Simulation summary

* inverse spinel Cd2SnO4 in Imma, no. 74, In substitutional on Cd (4-fold site), 1 out of 8: PBE theoretical gap between filled and empty levels 0.000 eV
* tetragonal ordered Sn0.125Ge0.125Si0.75 in P-42m, no. 111: PBE theoretical gap between filled and empty levels 0.138 eV
* tetragonal ordered Ge0.75Si0.25 in P-4m2, no. 115, In substitutional on Si, 1 out of 8: GFN1-xTB (tight binding) theoretical gap between filled and empty levels 0.000 eV
* HfZrS2Te2, neutral Te vacancy (next to 1 Hf and 2 Zr) in a sheet, 36-atom cell: PBEsol (remark: doubtful: the moment doesn't fit the electron count, so bands are partly filled on this k-mesh) theoretical gap between filled and empty levels 0.000 eV
* InGaSb2 in P-4m2, neutral Sb vacancy (next to 2 Ga and 2 In), 24-atom cell: PBE theoretical gap between filled and empty levels 0.000 eV
* rhombohedral CaGa2As2 in R-3m, no. 166: PBE theoretical gap between filled and empty levels 0.000 eV
* orthorhombic ordered InP0.25As0.75 in Amm2, no. 38, neutral As-on-In antisite (next to 2 As and 2 P), periodic cell with 32 atoms: PBE theoretical gap between filled and empty levels 0.000 eV
* monoclinic As2Te3 in C2/m, no. 12, neutral Te-site vacancy (site 2 of 3), periodic cell with 30 atoms: LDA theoretical gap between filled and empty levels 0.000 eV
* trigonal Ge5Si in P3m1, no. 156, neutral Si-site vacancy, periodic cell with 24 atoms: r2SCAN theoretical gap between filled and empty levels 0.000 eV
* trigonal GeSi2 in P-3m1, no. 164, neutral Si-site vacancy (next to 1 Ge and 3 Si), periodic cell with 24 atoms: HSEsol (remark: doubtful: the step to a band edge, which was taken from another method's bands, may not hold here) theoretical gap between filled and empty levels 0.000 eV
* trigonal CdHg2Te3 in P3m1, no. 156, As substitutional on Te (next to 1 Cd and 3 Hg), 1 out of 12: PBE theoretical gap between filled and empty levels 0.000 eV
* rhombohedral MnSe in R-3m, no. 166, Ni substitutional on Mn, 1 out of 14: PBE theoretical gap between filled and empty levels 0.192 eV
* anatase-type SnO2, As substitutional on O, 1 out of 20: HSEsol theoretical gap between filled and empty levels 1.085 eV, net spin moment of the cell 1 μB, largest spin moment on one atom 0.431 μB
* RbAu in Pm-3m, Pt substituting for Au, 25% Pt: PBE (remark: doubtful: the moment doesn't fit the electron count, so bands are partly filled on this k-mesh) theoretical gap between filled and empty levels 0.000 eV
* trigonal Ti2ZrS6 in P-3m1, no. 164, Bi substitutional on Zr, 1 out of 4: PBE+D3(BJ) theoretical gap between filled and empty levels 0.000 eV
* trigonal In3GaTe2Se2 in P3m1, no. 156: HSE06@PBE theoretical gap between filled and empty levels 0.000 eV